Computed values

At the PBE level, the (010) facet of InGaAlP3 (Cm) (4.0 Å slab) shows an IP of 5.68 eV. At the LAK level, Ta6NbSbN8O8 (P1) (remark: doubtful: it includes the strain energy of another functional's geometry) shows a formation energy per atom of -1.97 eV atom⁻¹. At the PBEsol+SOC level, YSn3 (Pm-3m) shows an average band velocity magnitude at EF of 6.799 10⁵ m/s. According to PET-OMAD-S (machine-learned potential), the (100) facet of polar orthorhombic ZrO2 (13.3 Å slab) (remark: doubtful) has an E_surf of 1.37 J/m^2. As measured, ZrO2 (monoclinic, P21/c) has a mean surface energy of 1.9 J/m² (surface enthalpy, derived from experimental data). At the PET-OMat-S (machine-learned potential) level, Ta4Cu3PtAl8 (Immm) shows a mean atomic volume of 15.7 A^3/atom. According to PBEsol, substitutional indium on the silicon site (6-fold site) in Ge2SiN4 (R3m) (1 out of 4) has a lattice parameter along the a axis of 5.789 angstrom, a c of 14.21 angstrom, an average bond length at the dopant site (6 nearest neighbors) of 2.151 angstrom and a relative change in volume per atom of 4.603 %. At the PBEsol level, the (11-20) facet of MgZnSe2 (P3m1) (8.3 Å slab) (remark: doubtful: it includes the strain energy of another functional's geometry) shows an E_surf of 0.39 J/m^2. At the PBE level, a (001)-oriented film of CoAl6 (~13 Å thick, outermost Al replaced by Ti) shows an average nearest-neighbor distance of 2.548 angstrom, a distance between the outermost atomic planes of 11.61 angstrom and a nearest-neighbour separation between a substitutional atom and the host film of 2.263 angstrom. According to PET-OMat-S (machine-learned potential), the (010) facet of Ta2NbC3 (Immm) (6.7 Å slab) has an E_surf of 1.21 J/m^2. At the PBE level, the (11-20) facet of WMoN2 (P-6m2) (4.3 Å slab) shows a vacuum work function of 4.24 eV. At the PBEsol level, CoWP (Pnma) (remark: doubtful: it includes the strain energy of another functional's geometry) shows a formation energy per atom of -0.54 eV atom⁻¹. At the PBE level, the (110) facet of Mg3ZnO4 (P4/mmm) (10.7 Å slab) shows an IP of 4.86 eV. At the MACE-MPA-0 (machine-learned potential) level, SnGeSi2O8 (C2) shows a mean atomic volume of 16.8 A^3/atom. According to PBE, the (100) facet of t-HfO2 (9.0 Å slab) has an IP of 5.02 eV. At the PBE level, the (010) facet of LuTaO4 (Pc) (5.1 Å slab) shows a theoretical minimum vertical band gap of 3.917 eV. According to PBEsol, a neutral vacancy on the nitrogen sublattice (next to 2 In and 4 Sc) in Sc2InN3 (C2/m) (36-atom simulation cell, with respect to the elemental phases) has an E_f of 2.58 eV.